LaRuIn4 (Pmma), (001) surface, 14.8 Å film by r2SCAN → surface energy per unit area 0.97 J/m²
orthorhombic ordered Hg0.4Zn0.6S (100) surface (Imm2, No. 44), 7.8 Å film by LDA (remark: doubtful: it includes the strain energy of another functional's geometry) → surface energy per unit area 0.47 J/m²
BeTl2GeTe4 (I-42m), (001) surface, 9.8 Å film by PBEsol → surface energy per unit area 0.57 J/m²
tetragonal Rb2Hg2SnI4 (101) surface (I4/mmm, No. 139), 12.5 Å film by PBEsol → surface energy per unit area 0.10 J/m²